We ran r²SCAN ΔSCF on r²SCAN+rVV10 geometries on a surface Ni atom (bonded to 4 Si, and to Cl of the adsorbate; 0.2 Å above the adsorbate-free surface's top heavy atom) beside intact adsorbed AlMeCl2 on pristine NiSi(010) in the Pnma setting with b as the smallest lattice parameter (at a coverage of 0.89/nm²) (remark: its lab check passed, but had no case like this; the thin slab distorts; the surface is metastable, as it has a lower form; its calibration, in a metal, may not carry over; at best metastable, as a reacted form is lower) and found that its core-level Ni 2p3/2 binding energy (from the Fermi level, calibrated to one measured line) is 852.89 eV.
When a Ni atom (in C3NiO3; bonded to 3 C, and to 3 Cu of the surface) of the adsorbed product of the step Ni(CO)4 → Ni(CO)3* + CO* on clean Cu(111) (at a coverage of 1.14/nm²) is calculated with PBEsol ΔSCF on r²SCAN+rVV10 geometries (remark: its lab check passed, but had no case like this; its calibration, in a metal, may not carry over; the product may have lower forms; less sure for a transition metal in a compound), the core-level Ni 2p3/2 binding energy (from the Fermi level, calibrated to one measured line) is 854.11 eV.